Calculated properties

Ca2Pt2Cd (space group Immm), averaged over orientations, single crystal with fully diffuse surfaces by r2SCAN + a Boltzmann size-effect model (remark: not checked against measurements; its bulk resistivity comes from a calculation that missed its lab check) => thin-film resistivity at 295 K and 5 nm thickness 26.3 micro-ohm cm, thin-film resistivity at 295 K and 10 nm thickness 19.0 micro-ohm cm, thin-film resistivity at 295 K and 20 nm thickness 14.9 micro-ohm cm, thin-film resistivity at 295 K and 50 nm thickness 12.5 micro-ohm cm
Sn4AuNi2 (space group R-3m), (10-11) top surface, current along [-12-10], single crystal with fully diffuse surfaces by r2SCAN + a Boltzmann size-effect model (remark: not checked against measurements; its bulk resistivity comes from a calculation that missed its lab check) => thin-film resistivity at 295 K and 5 nm thickness 20.5 micro-ohm cm, thin-film resistivity at 295 K and 10 nm thickness 14.3 micro-ohm cm, thin-film resistivity at 295 K and 20 nm thickness 11.0 micro-ohm cm